r²SCAN+rVV10 predicts that a gain peak (mostly the O-H stretch of hydrogen-bonded OH bonded to Si) in the infrared difference spectrum (after less before, reacting groups only, field normal to the surface, 20 cm-1 line width) of the step O-Mo(NMe2)3* → O-MoH(NMe2)2* + MeN=CH2 (earlier: Mo(NMe2)4 binds at O-H and loses NMe2 as HNMe2) on α-cristobalite SiO2(101) with 4.9 single silanols per nm² (1.6 nm² cell) (remark: not checked against measurements; the product may have lower forms) has an IR intensity gain per cell, expressed as a single line of equal peak height of 240 km/mol.
r²SCAN predicts that Sc on Ga's site at the threading screw (c-type) dislocation in GaN (P63mc) (Burgers vector [0001], line along [0001], lowest core structure found, one defect per 10.4 Å of line) (remark: this method missed its lab check in Si) has a binding energy to the dislocation in charge state 0 (positive = attractive) of 0.91 eV.
r²SCAN ΔSCF gives a bismuth substitutional on hafnium in zircon-type HfSiO<sub>4</sub> (charge +1, atom: O with 1 Si at 1.65 Å, 1 Bi at 2.14 Å and 1 Hf at 2.26 Å, 2.1 Å from the defect) (remark: such values missed their lab check) an O 1s core-level shift (CLS) referenced to the ideal bulk crystal of 0.54 eV, an initial-state contribution to the O 1s core-level shift relative to the perfect crystal of 1.04 eV and a ΔE<sub>B</sub>(O 1s) due to final-state effects (vs. the pristine host) of -0.50 eV.
rev-vdW-DF2 gives 1L-ZrS<sub>2</sub> on polar 1L-Al<sub>2</sub>Se<sub>3</sub> (α-In<sub>2</sub>Se<sub>3</sub> type) (1×1 stacked on 1×1, lattice mismatch accommodated by straining the polar layer, when its dipole moment, initially directed away from ZrS<sub>2</sub>, is reversed) (remark: not checked against measurements; rough, as the gap is nearly or fully closed; sensitive to the choice of valence shells) a ΔE of -1.35 meV/Å^2.